First-principles data

Q: What does HSE06 on r²SCAN geometries give for an O atom (bonded to 1 In and 3 Zn; 4.00 Å from the defect) at an O vacancy holding one H (charge -1; as H on metal; the missing O was bonded to 2 In and 2 Zn; nearest metals Zn at 1.9 Å, In at 1.9 Å, Zn at 2.4 Å, In at 2.6 Å and Zn at 3.0 Å) in amorphous oxide of In and Zn in the atomic ratio 1:2 (remark: such values missed their lab check; a learned potential made the glass; it may ionize in a larger cell; metals trap two of the electrons, and in HSE06 such forms are almost never as stable as charge +1)?
A: The ¹⁷O QCC (C_Q) is -1.89 MHz.

Q: What does r2SCAN give for an O atom (bonded to 1 In and 2 Ga at 1.80 to 2.10 Å) in amorphous In-Ga-Zn oxide (In:Ga:Zn = 2:3:1) (defect-free, quenched sample 6) (remark: such values missed their lab check; a learned potential made the glass)?
A: The ¹⁷O QCC (C_Q) is 4.70 MHz and the quadrupolar asymmetry is 0.45.

Task: estimate the LAK on r²SCAN geometries result for an O atom (bonded to 2 In, 1 Ga and 1 Zn; 2.66 Å from the defect) at an O vacancy (charge +2; the missing O was bonded to 1 In and 2 Zn; nearest metals Zn at 2.0 Å, In at 2.0 Å, Zn at 2.1 Å, Ga at 3.5 Å and In at 3.7 Å) in amorphous indium gallium zinc oxide with an atomic ratio of In:Ga:Zn = 1:2:1 (remark: such values missed their lab check; a learned potential made the glass; includes a lasting rearrangement of the glass).
Answer: ¹⁷O QCC (C_Q) 2.32 MHz

Q: What does r2SCAN give for an O atom (bonded to 1 In, 1 Ga and 2 Zn; 3.18 Å from the defect) at an O vacancy (charge +2; the missing O was bonded to 1 In and 2 Ga; nearest metals Ga at 2.4 Å, In at 2.5 Å, Ga at 2.5 Å, Zn at 2.9 Å and Zn at 3.3 Å) in amorphous indium gallium zinc oxide with an atomic ratio of In:Ga:Zn = 1:3:2 (remark: such values missed their lab check; a learned potential made the glass)?
A: The ¹⁷O QCC (C_Q) is 2.24 MHz and the quadrupolar asymmetry is 0.34.

Q: What does HSE06 on r²SCAN geometries give for an O atom (bonded to 1 In, 1 Ga and 2 Zn; 3.71 Å from the defect) at interstitial H (charge -1; as a hydroxyl; nearest metals Ga at 2.2 Å, Zn at 2.3 Å, In at 2.4 Å, In at 3.0 Å and In at 3.0 Å) in amorphous indium gallium zinc oxide with an atomic ratio of In:Ga:Zn = 2:1:1 (remark: such values missed their lab check; a learned potential made the glass; it may ionize in a larger cell; metals trap two of the electrons, and in HSE06 such forms are almost never as stable as charge +1)?
A: The ¹⁷O QCC (C_Q) is 3.16 MHz.

Task: estimate the HSE06 on r²SCAN geometries result for an O atom (bonded to 2 In and 1 Ga; to 1 In and 2 Ga without the defect; 2.80 Å from the defect) at an O vacancy holding one H (charge +1; as H on metal; the missing O was bonded to 1 In and 2 Ga; nearest metals Ga at 1.6 Å, In at 2.3 Å, Ga at 2.7 Å, Ga at 2.9 Å and Ga at 3.2 Å) in amorphous In-Ga oxide (In:Ga = 1:5) (remark: such values missed their lab check; a learned potential made the glass; includes a lasting rearrangement of the glass).
Answer: ¹⁷O QCC (C_Q) 4.89 MHz

Q: What does HSE06 on r²SCAN geometries give for an O atom (bonded to 3 Ga at 1.84 to 1.97 Å) in amorphous-phase Ga2O3 (sample 6, generated by quenching, no defect introduced) (remark: such values missed their lab check; a learned potential made the glass)?
A: The ¹⁷O QCC (C_Q) is 7.32 MHz.

Q: What does HSE06 on r²SCAN geometries give for an O atom (bonded to 2 In and 1 Ga; 2.97 Å from the defect) at an O vacancy (charge 0; the missing O was bonded to 4 In; nearest metals In at 1.7 Å, In at 2.1 Å, In at 2.1 Å, In at 2.3 Å and Ga at 3.3 Å) in amorphous In-Ga-Zn oxide (In:Ga:Zn = 3:2:1) (remark: such values missed their lab check; a learned potential made the glass)?
A: The ¹⁷O QCC (C_Q) is 5.46 MHz.

Task: estimate the r2SCAN result for an O atom (bonded to 4 Zn; 2.91 Å from the defect) at an O vacancy holding two H (charge 0; as two H on metals; the missing O was bonded to 4 Zn; nearest metals Zn at 1.6 Å, Zn at 1.8 Å, Zn at 2.3 Å, Zn at 2.6 Å and Zn at 3.4 Å) in amorphous oxide of Ga and Zn in the atomic ratio 1:2 (remark: such values missed their lab check; a learned potential made the glass).
Answer: ¹⁷O QCC (C_Q) 1.80 MHz and quadrupolar asymmetry 0.65

Task: estimate the HSE06 on r²SCAN geometries result for an O atom (bonded to 1 In and 3 Zn; 3.51 Å from the defect) at interstitial H (charge -1; as a hydroxyl; nearest metals Zn at 2.5 Å, Zn at 2.6 Å, Zn at 2.6 Å, Zn at 2.7 Å and In at 2.7 Å) in amorphous oxide of In and Zn in the atomic ratio 1:5 (remark: such values missed their lab check; a learned potential made the glass; it may ionize in a larger cell; metals trap two of the electrons, and in HSE06 such forms are almost never as stable as charge +1; includes a lasting rearrangement of the glass).
Answer: ¹⁷O QCC (C_Q) 1.81 MHz

Task: estimate the r2SCAN result for an O atom (bonded to 1 In and 2 Zn at 1.93 to 2.10 Å) in amorphous indium gallium zinc oxide with an atomic ratio of In:Ga:Zn = 2:1:2 (sample 7, generated by quenching, no defect introduced) (remark: such values missed their lab check; a learned potential made the glass).
Answer: ¹⁷O QCC (C_Q) -1.53 MHz and quadrupolar asymmetry 0.52

Task: estimate the LAK on r²SCAN geometries result for an O atom (bonded to 2 In, 1 Ga and 1 Zn; 2.86 Å from the defect) at an O vacancy (charge 0; the missing O was bonded to 2 Ga and 1 Zn; nearest metals Ga at 1.5 Å, Ga at 1.6 Å, Zn at 2.2 Å, Zn at 3.6 Å and Zn at 3.6 Å) in amorphous indium gallium zinc oxide with an atomic ratio of In:Ga:Zn = 1:4:1 (remark: such values missed their lab check; a learned potential made the glass).
Answer: ¹⁷O QCC (C_Q) 2.07 MHz

Task: estimate the r2SCAN result for an O atom (bonded to 4 In; 2.64 Å from the defect) at an O vacancy (charge 0; the missing O was bonded to 2 In, 1 Ga and 1 Zn; nearest metals Ga at 1.4 Å, In at 2.0 Å, In at 2.2 Å, Zn at 2.6 Å and Ga at 3.2 Å) in amorphous indium gallium zinc oxide with an atomic ratio of In:Ga:Zn = 3:1:1 (remark: such values missed their lab check; a learned potential made the glass; it may ionize in a larger cell).
Answer: ¹⁷O QCC (C_Q) -2.06 MHz and quadrupolar asymmetry 0.57

Task: estimate the r2SCAN result for an O atom (bonded to 4 In at 2.12 to 2.26 Å) in amorphous In-Ga oxide (In:Ga = 3:1) (defect-free, quenched sample 8) (remark: such values missed their lab check; a learned potential made the glass).
Answer: ¹⁷O QCC (C_Q) 2.26 MHz and quadrupolar asymmetry 0.70

Q: What does r2SCAN give for an O atom (bonded to 1 In and 2 Ga at 1.80 to 2.20 Å) in amorphous oxide of In and Ga in the atomic ratio 1:2 (sample 4, generated by quenching, no defect introduced) (remark: such values missed their lab check; a learned potential made the glass)?
A: The ¹⁷O QCC (C_Q) is 4.87 MHz and the quadrupolar asymmetry is 0.30.

Task: estimate the HSE06 on r²SCAN geometries result for an O atom (neighbours Ga at 1.83 Å (which has 4 O), Ga at 1.88 Å (4 O), Ga at 1.90 Å (4 O); 3.55 Å from the defect) at an O vacancy with one H 3.9 Å away (charge +1; as H on metal; the missing O was bonded to 3 Ga; the metals nearest to the vacant site are Ga at 1.8 Å, Ga at 2.1 Å, Ga at 2.4 Å, Ga at 2.9 Å and Ga at 3.2 Å) in amorphous oxide of Ga and Zn in the atomic ratio 5:1 (remark: such values missed their lab check; a learned potential made the glass).
Answer: ¹⁷O QCC (C_Q) 5.71 MHz and quadrupolar asymmetry 0.03

Q: What does LAK on r²SCAN geometries give for an O atom (bonded to 3 Ga; 3.97 Å from the defect) at an O vacancy holding one H (charge +1; as H on metal; the missing O was bonded to 2 Ga and 1 Zn; nearest metals Ga at 1.9 Å, Zn at 2.0 Å, Ga at 2.5 Å, Ga at 2.5 Å and Zn at 3.5 Å) in amorphous Ga-Zn oxide (Ga:Zn = 2:1) (remark: such values missed their lab check; a learned potential made the glass; includes a lasting rearrangement of the glass)?
A: The ¹⁷O QCC (C_Q) is 5.55 MHz.

Q: What does HSE06 on r²SCAN geometries give for an O atom (bonded to 2 Ga and 1 Zn; 2.82 Å from the defect) at an O vacancy holding one H (charge +1; as H on metal; the missing O was bonded to 1 Ga and 3 Zn; nearest metals Ga at 1.8 Å, Zn at 2.1 Å, Zn at 2.6 Å, Zn at 2.8 Å and Ga at 3.2 Å) in amorphous oxide of Ga and Zn in the atomic ratio 1:5 (remark: such values missed their lab check; a learned potential made the glass)?
A: The ¹⁷O QCC (C_Q) is 5.22 MHz.

Q: What does LAK on r²SCAN geometries give for an O atom (bonded to 2 In and 2 Zn; 3.71 Å from the defect) at interstitial H (charge -1; as a hydroxyl; nearest metals In at 2.3 Å, Zn at 2.5 Å, In at 2.5 Å, In at 2.7 Å and Zn at 3.0 Å) in amorphous indium gallium zinc oxide with an atomic ratio of In:Ga:Zn = 5:1:3 (remark: such values missed their lab check; a learned potential made the glass; metals trap two of the electrons, and in HSE06 such forms are almost never as stable as charge +1; includes a lasting rearrangement of the glass)?
A: The ¹⁷O QCC (C_Q) is 4.68 MHz.

Q: What does r2SCAN give for an O atom (bonded to 2 In and 2 Zn at 2.08 to 2.36 Å) in amorphous oxide of In and Zn in the atomic ratio 5:1 (sample 3, generated by quenching, no defect introduced) (remark: such values missed their lab check; a learned potential made the glass)?
A: The ¹⁷O QCC (C_Q) is -2.87 MHz and the quadrupolar asymmetry is 0.84.

Task: estimate the r2SCAN result for an O atom (bonded to 3 In and 1 Zn; 2.68 Å from the defect) (the higher in coupling of 2 such) at an O vacancy holding two H (charge 0; as two H on metals; the missing O was bonded to 4 In; nearest metals In at 1.9 Å, In at 2.1 Å, In at 2.4 Å, In at 2.6 Å and In at 3.4 Å) in amorphous oxide of In and Zn in the atomic ratio 2:1 (remark: such values missed their lab check; a learned potential made the glass).
Answer: ¹⁷O QCC (C_Q) 4.71 MHz and quadrupolar asymmetry 0.33

Task: estimate the HSE06 on r²SCAN geometries result for an O atom (bonded to 1 In and 2 Ga; 3.57 Å from the defect) at interstitial H (charge -1; as a hydroxyl; nearest metals In at 2.4 Å, Ga at 2.4 Å, Ga at 2.5 Å, Ga at 2.8 Å and Ga at 3.1 Å) in amorphous In-Ga oxide (In:Ga = 1:1) (remark: such values missed their lab check; a learned potential made the glass; it may ionize in a larger cell; metals trap two of the electrons, and in HSE06 such forms are almost never as stable as charge +1).
Answer: ¹⁷O QCC (C_Q) 5.34 MHz

Q: What does r2SCAN give for an O atom (bonded to 1 In and 2 Zn; 3.27 Å from the defect) at an O vacancy holding one H (charge +1; as H on metal; the missing O was bonded to 4 Zn; nearest metals Zn at 1.9 Å, Zn at 2.0 Å, Zn at 2.1 Å, Zn at 2.7 Å and Zn at 3.4 Å) in amorphous oxide of In and Zn in the atomic ratio 1:3 (remark: such values missed their lab check; a learned potential made the glass)?
A: The ¹⁷O QCC (C_Q) is 3.64 MHz and the quadrupolar asymmetry is 0.56.

Task: estimate the LAK on r²SCAN geometries result for an O atom (bonded to 2 In and 1 Ga; to 3 In and 1 Ga without the defect; 1.65 Å from the defect) at interstitial H (charge -1; as a hydroxyl; nearest metals Ga at 2.4 Å, Zn at 2.4 Å, In at 2.5 Å, In at 2.8 Å and Ga at 3.3 Å) in a-InGaZnO4 cooled at a rate of 3 × 10¹² K/s (remark: such values missed their lab check; a learned potential made the glass; it may ionize in a larger cell; metals trap two of the electrons, and in HSE06 such forms are almost never as stable as charge +1; includes a lasting rearrangement of the glass).
Answer: ¹⁷O QCC (C_Q) 4.34 MHz

Task: estimate the HSE06 on r²SCAN geometries result for an O atom (neighbours Ga at 1.88 Å (which has 4 O), Zn at 1.97 Å (4 O), Zn at 2.04 Å (3 O), In at 2.13 Å (5 O); 2.62 Å from the defect) at an O vacancy holding one H (charge +1; as H on metal; the missing O was bonded to 1 Ga and 3 Zn; nearest metals Zn at 1.8 Å, Zn at 1.8 Å, Zn at 2.7 Å, Zn at 2.9 Å and Ga at 2.9 Å) in amorphous In-Ga-Zn oxide (In:Ga:Zn = 1:3:6) (remark: such values missed their lab check; a learned potential made the glass; includes a lasting rearrangement of the glass).
Answer: ¹⁷O QCC (C_Q) 2.16 MHz and quadrupolar asymmetry 0.46

Q: What does r2SCAN give for an O atom (bonded to 2 In, 1 Ga and 1 Zn; 3.24 Å from the defect) at an O vacancy holding two H (charge +2; as one H on metal and a hydroxyl; the missing O was bonded to 4 In; nearest metals In at 2.1 Å, In at 2.3 Å, In at 2.3 Å, In at 2.6 Å and Ga at 3.5 Å) in amorphous In-Ga-Zn oxide (In:Ga:Zn = 3:1:2) (remark: such values missed their lab check; a learned potential made the glass)?
A: The ¹⁷O QCC (C_Q) is 3.85 MHz and the quadrupolar asymmetry is 0.40.

Q: What does HSE06 on r²SCAN geometries give for an O atom (bonded to 1 In, 1 Ga and 2 Zn at 1.91 to 2.17 Å) in amorphous indium gallium zinc oxide with an atomic ratio of In:Ga:Zn = 2:1:3 (sample 3, generated by quenching, no defect introduced) (remark: such values missed their lab check; a learned potential made the glass; the sign means little, as η is near 1)?
A: The ¹⁷O QCC (C_Q) is -2.66 MHz.

Q: What does LAK on r²SCAN geometries give for an O atom (bonded to 1 In and 2 Ga; 2.85 Å from the defect) at an O vacancy with one H 4.4 Å away (charge +1; as H on metal; the missing O was bonded to 1 In and 2 Ga; the metals nearest to the vacant site are Ga at 2.1 Å, Ga at 2.5 Å, In at 2.7 Å, In at 3.1 Å and Ga at 3.2 Å) in amorphous oxide of In and Ga in the atomic ratio 2:1 (remark: such values missed their lab check; a learned potential made the glass)?
A: The ¹⁷O QCC (C_Q) is 5.24 MHz.